Calculated properties

DFT-PBEsol predicts that molybdenum phosphide (space group P3m1) has a density of states within about 0.4 eV of the Fermi energy of 0.385 states/eV per atom. optB88-vdW gives ordered Ge₀.₅SiSn₀.₅C (space group P3m1) a density of states within about 0.4 eV of the Fermi energy of 0.133 states/eV per atom. r²SCAN+rVV10 predicts that a neutral germanium vacancy (VGe) (site 2 of 2) in Ge₂InSbTe₅ (space group P3m1) (calculated in a cell of 36 atoms) (remark: doubtful: the average over energy may be far from the value at the Fermi level itself, and can even change the other way) has a density of states within about 0.4 eV of the Fermi energy of 0.289 states/eV per atom. DFT-r2SCAN gives O₄PtRh (space group Pmmm) a density of states within about 0.4 eV of the Fermi energy of 0.509 states/eV per atom. SCAN gives AlB2-type YB2 (space group P6/mmm) a density of states within about 0.4 eV of the Fermi energy of 0.289 states/eV per atom. DFT-PBE predicts that a neutral gold vacancy (VAu) in gold diantimonide (space group Pa-3) (calculated in a cell of 24 atoms) has a density of states within about 0.4 eV of the Fermi energy of 0.477 states/eV per atom. DFT-r2SCAN gives a neutral Co-on-Ni antisite (site 2 of 2) in CoNi3Si8 (space group Pmmm) (24-atom cell) a density of states within about 0.4 eV of the Fermi energy of 0.151 states/eV per atom. DFT-r2SCAN predicts that a neutral niobium vacancy (VNb) in F₆NbZr (space group Fm-3m) (calculated in a cell of 32 atoms) (remark: doubtful) has a density of states within about 0.4 eV of the Fermi energy of 0.648 states/eV per atom. DFT-PBEsol predicts that a bismuth substitutional on vanadium (Bi_V) (site 2 of 2) in C₂SiV (space group P3m1) (doped with 25% bismuth) has a density of states within about 0.4 eV of the Fermi energy of 0.289 states/eV per atom. DFT-r2SCAN predicts that Ta3NbS8 (space group P-3m1) has a density of states within about 0.4 eV of the Fermi energy of 0.463 states/eV per atom. DFT-r2SCAN gives a phosphorus substitutional on carbon (PC) (next to 3 Si) in C₅Ge₃Si₄Sn₄ (space group Pm) (doped with 20% phosphorus) a density of states within about 0.4 eV of the Fermi energy of 0.214 states/eV per atom. LAK gives an arsenic substitutional on tin (AsSn) in RuSn₂ (space group I4/mcm) (doped with 6.25% arsenic) a density of states within about 0.4 eV of the Fermi energy of 0.514 states/eV per atom.